First-principles data

Zr3S2Te2Se2 in P1 by DFT (LDA) (remark: doubtful: it includes the strain energy of another functional's geometry) -> energy of mixing from Zr3S2Se4 and Zr3S2Te4 in the R3 structure 9.632 meV/atom